First-principles data

Br2 La2 Pb1 (R$\bar{3}$m) by r2SCAN+rVV10 => average electron effective mass 0.44 m₀
AgInI4 (I-4) by r2SCAN+rVV10 => average electron effective mass 0.50 m₀
As2 Ni5 O12 (C2) by r2SCAN+U => average electron effective mass 3.70 m₀
Ag2 F6 Ge1 (P2$_1$/c) by r2SCAN => average electron effective mass 0.54 m₀
Ge1 Pu1 S4 Tl1 (P$\bar{1}$) by r2SCAN+rVV10 => average electron effective mass 15.00 m₀
C$_{11}$H$_{12}$O$_2$ (P$\bar{1}$) by r2SCAN+rVV10 => average electron effective mass 3.90 m₀
Ba2 O1 Po1 (P4/nmm) by r2SCAN+rVV10 => average electron effective mass 0.37 m₀
Cr1 O24 P6 Sn3 (R3) by r2SCAN => average electron effective mass 42.00 m₀
C12H20O2 (P21) by r2SCAN+rVV10 => average electron effective mass 5.60 m₀
Cs2 Ge1 S4 Zn1 (Fddd) by r2SCAN+rVV10 => average electron effective mass 0.58 m₀
K3 Na1 O6 Pu2 (C2/m) by r2SCAN => average electron effective mass 13.00 m₀
C$_{10}$H$_{12}$Br$_4$O (P2$_1$) by r2SCAN+rVV10 => average electron effective mass 2.50 m₀
C$_4$H$_8$Cd$_3$N$_6$O$_{10}$S$_2$ (P2$_1$/c) by r2SCAN+rVV10 => average electron effective mass 0.63 m₀
Tl3ICl2 (Immm) by r2SCAN+rVV10 => average electron effective mass 0.36 m₀
AcMg3P3 (R-3) by r2SCAN+rVV10 => average electron effective mass 0.53 m₀
F4 Rb1 Ti1 (Cmcm) by r2SCAN+U => average electron effective mass 24.00 m₀
Bi2 Co1 Hf2 Rh1 (Pm) by r2SCAN => average electron effective mass 1.50 m₀
Br3 Cr1 In1 (P2$_1$/c) by r2SCAN+U+rVV10 => average electron effective mass 2.30 m₀
Ca4 S3 Se1 (P4/mmm) by r2SCAN => average electron effective mass 0.43 m₀
Cl2 I1 Ti1 (P$\bar{1}$) by r2SCAN+U+rVV10 => average electron effective mass 5.80 m₀
Na2 Pu1 S4 Sr1 (P2/m) by r2SCAN => average electron effective mass 3.60 m₀
CmCoH4 (Cmcm) by r2SCAN => average electron effective mass 1.20 m₀
C$_{15}$H$_{13}$BrCl$_2$N$_2$O$_3$ (P$\bar{1}$) by r2SCAN+rVV10 => average electron effective mass 12.00 m₀
K3(BF4)F2 (Cmc21) by r2SCAN => average electron effective mass 0.62 m₀
As1 H1 Se2 (P$\bar{1}$) by r2SCAN+rVV10 => average electron effective mass 0.26 m₀
Ba3 O5 P2 U2 (I4/mmm) by r2SCAN => average electron effective mass 3.00 m₀
Ca(ClO$_4$)$_2$·4H$_2$O (P$\bar{1}$) by r2SCAN+rVV10 => average electron effective mass 0.59 m₀
CsNa2BSeS2 (Pmmn) by r2SCAN+rVV10 => average electron effective mass 1.80 m₀
Al2 Cs4 S5 (P$\bar{1}$) by r2SCAN+rVV10 => average electron effective mass 0.57 m₀
Br2 Cd1 I1 (P$\bar{1}$) by r2SCAN+rVV10 => average electron effective mass 0.87 m₀
Hf2 K2 Mn1 Se6 (C2/m) by r2SCAN+rVV10 => average electron effective mass 0.85 m₀
C6H6NO6P (P21) by r2SCAN+rVV10 => average electron effective mass 3.00 m₀